Relaxed structures from a DFT study of Zn on Al's site in AlAs (F-43m)

They can include metastable forms and reference structures, such as a clean host or a free molecule. Learned potentials proposed many of the starting structures, and made any amorphous part.

A periodic cell (Al127As128Zn, charge -1), relaxed in r2SCAN:
256
Lattice="-11.3575 11.3575 11.3575 11.3575 -11.3575 11.3575 11.3575 11.3575 -11.3575" pbc="T T T"
Al 11.384 8.533 -8.532
Al 8.532 11.384 -8.532
As 7.1 7.101 -7.101
As 12.775 7.093 -7.093
As 9.939 9.939 -7.109
As 7.093 12.776 -7.093
Al 5.682 5.682 -5.682
Al 11.36 5.678 -5.677
Al 8.525 8.526 -5.688
Al 5.677 11.361 -5.677
As 7.099 4.261 -4.26
As 12.777 4.256 -4.255
As 4.26 7.1 -4.26
As 9.937 7.1 -4.261
As 7.099 9.938 -4.261
As 4.255 12.777 -4.255
Al 5.674 2.842 -2.841
Al 11.357 2.838 -2.837
Al 17.045 2.832 -2.831
Al 2.841 5.675 -2.841
Al 8.519 5.681 -2.841
Al 14.199 5.676 -2.838
Al 5.68 8.519 -2.841
Al 11.358 8.519 -2.843
Al 2.837 11.358 -2.837
Al 8.519 11.359 -2.843
Al 5.676 14.199 -2.838
Al 2.831 17.046 -2.831
As 1.416 1.417 -1.416
As 7.093 1.419 -1.419
As 12.778 1.419 -1.418
As 18.466 1.418 -1.418
As 4.264 4.264 -1.418
As 9.936 4.259 -1.419
As 15.618 4.258 -1.419
As 1.419 7.094 -1.419
As 7.101 7.102 -1.419
As 12.777 7.099 -1.42
As 4.258 9.937 -1.419
As 9.938 9.939 -1.421
As 1.418 12.779 -1.418
As 7.098 12.777 -1.42
As 4.257 15.619 -1.419
As 1.418 18.467 -1.418
Zn -0.001 0 0
Al 5.664 0 0
Al 11.357 0 0
Al 17.049 0 0
Al 2.824 2.825 -0.026
Al 8.513 2.838 -0.001
Al 14.2 2.838 0.002
Al -0.001 5.665 0
Al 5.679 5.68 -0.003
Al 11.357 5.679 0
Al 2.838 8.514 -0.001
Al 8.519 8.52 0
Al -0.001 11.358 0
Al 5.678 11.358 0
Al 2.838 14.201 0.002
Al -0.001 17.05 0
As 1.416 -1.416 1.417
As 7.094 -1.419 1.42
As 12.778 -1.419 1.419
As 18.466 -1.418 1.419
As -1.417 1.417 1.417
As 4.247 1.418 1.419
As 9.936 1.419 1.419
As 15.62 1.419 1.42
As 1.418 4.248 1.419
As 7.095 4.258 1.42
As 12.777 4.259 1.42
As -1.42 7.094 1.42
As 4.257 7.096 1.42
As 9.937 7.099 1.421
As 1.418 9.936 1.419
As 7.098 9.938 1.421
As -1.419 12.779 1.419
As 4.258 12.778 1.42
As 1.419 15.621 1.42
As -1.419 18.467 1.419
Al 5.674 -2.842 2.842
Al 11.357 -2.837 2.838
Al 17.045 -2.832 2.832
Al 2.824 -0.027 2.825
Al 8.513 -0.002 2.839
Al 14.2 0.002 2.839
Al -0.027 2.825 2.825
Al 5.668 2.832 2.832
Al 11.356 2.837 2.838
Al 17.039 2.842 2.842
Al -2.842 5.675 2.842
Al 2.831 5.669 2.832
Al 8.515 5.676 2.839
Al 14.195 5.681 2.842
Al -0.002 8.514 2.839
Al 5.676 8.516 2.839
Al 11.355 8.519 2.844
Al -2.838 11.358 2.838
Al 2.837 11.357 2.838
Al 8.519 11.356 2.844
Al 0.001 14.201 2.839
Al 5.68 14.196 2.842
Al -2.832 17.046 2.832
Al 2.841 17.04 2.842
As 1.418 1.418 4.249
As 7.099 -4.261 4.261
As 12.777 -4.256 4.256
As 4.264 -1.418 4.265
As 9.936 -1.42 4.259
As 15.618 -1.42 4.258
As 7.096 1.42 4.258
As 12.777 1.42 4.259
As -1.419 4.264 4.265
As 4.256 4.257 4.257
As 9.937 4.256 4.256
As 15.614 4.261 4.261
As -4.261 7.1 4.261
As 1.419 7.096 4.258
As 7.096 7.097 4.258
As 12.777 7.1 4.262
As -1.42 9.937 4.259
As 4.255 9.938 4.256
As 9.938 9.938 4.264
As -4.256 12.777 4.256
As 1.419 12.778 4.259
As 7.099 12.777 4.262
As -1.42 15.619 4.258
As 4.26 15.615 4.261
Al 5.682 -5.682 5.683
Al 11.36 -5.678 5.678
Al 2.841 -2.842 5.675
Al 8.519 -2.842 5.681
Al 14.199 -2.838 5.677
Al -0.001 0 5.666
Al 5.679 -0.003 5.68
Al 11.357 0 5.679
Al -2.842 2.842 5.676
Al 2.831 2.832 5.669
Al 8.515 2.838 5.677
Al 14.195 2.842 5.681
Al -5.683 5.682 5.683
Al -0.004 5.68 5.68
Al 5.675 5.675 5.676
Al 11.353 5.678 5.678
Al -2.842 8.519 5.681
Al 2.837 8.516 5.677
Al 8.515 8.516 5.683
Al -5.678 11.361 5.678
Al -0.001 11.358 5.679
Al 5.677 11.354 5.678
Al -2.839 14.199 5.677
Al 2.841 14.196 5.681
As 7.1 -7.101 7.101
As 12.775 -7.093 7.094
As 4.26 -4.261 7.101
As 9.937 -4.261 7.1
As 1.419 -1.419 7.095
As 7.101 -1.42 7.102
As 12.776 -1.421 7.099
As -1.42 1.419 7.095
As 4.257 1.42 7.097
As 9.937 1.42 7.099
As -4.261 4.261 7.1
As 1.419 4.258 7.097
As 7.096 4.258 7.097
As 12.777 4.261 7.1
As -7.102 7.101 7.101
As -1.42 7.102 7.102
As 4.257 7.097 7.097
As 9.939 7.093 7.093
As -4.262 9.938 7.1
As 1.42 9.938 7.099
As 7.092 9.939 7.094
As -7.094 12.776 7.093
As -1.421 12.777 7.099
As 4.261 12.777 7.1
Al 11.384 -8.533 8.533
Al 8.525 -5.689 8.526
Al 5.681 -2.842 8.52
Al 11.358 -2.844 8.52
Al 2.838 -0.002 8.515
Al 8.519 0 8.52
Al -0.002 2.838 8.514
Al 5.676 2.838 8.516
Al 11.355 2.844 8.519
Al -2.842 5.681 8.52
Al 2.838 5.676 8.516
Al 8.515 5.683 8.516
Al -5.689 8.526 8.526
Al -0.001 8.52 8.52
Al 5.682 8.516 8.516
Al 11.33 8.533 8.533
Al 8.532 11.331 8.533
Al -8.533 11.384 8.533
Al -2.844 11.359 8.519
Al 2.843 11.356 8.519
As 9.939 -7.11 9.94
As 7.099 -4.261 9.938
As 4.258 -1.42 9.937
As 9.938 -1.421 9.939
As 1.418 1.418 9.937
As 7.098 1.42 9.938
As -1.42 4.259 9.937
As 4.255 4.256 9.938
As 9.938 4.264 9.938
As -4.262 7.1 9.938
As 1.42 7.099 9.938
As 7.093 7.093 9.939
As -7.11 9.939 9.94
As -1.422 9.939 9.939
As 4.263 9.938 9.938
As 9.94 9.941 9.941
Al 8.532 8.533 11.331
Al 8.532 -8.533 11.385
Al 5.677 -5.678 11.361
Al 2.837 -2.838 11.358
Al 8.519 -2.844 11.359
Al -0.001 0 11.358
Al 5.678 0 11.358
Al -2.838 2.837 11.358
Al 2.837 2.837 11.357
Al 8.519 2.844 11.356
Al -5.678 5.678 11.361
Al -0.001 5.679 11.358
Al 5.677 5.678 11.354
Al -8.533 8.533 11.385
Al -2.844 8.519 11.359
Al 2.843 8.519 11.356
As 7.093 -7.093 12.776
As 4.255 -4.256 12.778
As 1.418 -1.419 12.779
As 7.098 -1.421 12.778
As -1.419 1.419 12.779
As 4.258 1.42 12.778
As -4.256 4.256 12.778
As 1.419 4.259 12.778
As 7.099 4.261 12.777
As -7.094 7.093 12.776
As -1.421 7.099 12.777
As 4.261 7.1 12.777
Al 5.676 -2.838 14.2
Al 2.838 0.002 14.201
Al 0.001 2.838 14.202
Al 5.681 2.842 14.196
Al -2.839 5.676 14.2
Al 2.841 5.681 14.196
As 4.257 -1.42 15.619
As 1.419 1.419 15.621
As -1.42 4.258 15.619
As 4.26 4.261 15.615
Al 2.831 -2.832 17.046
Al -2.832 2.832 17.046
Al 2.841 2.842 17.04
Al -0.001 0 17.05
As 1.418 -1.418 18.467
As -1.419 1.418 18.467
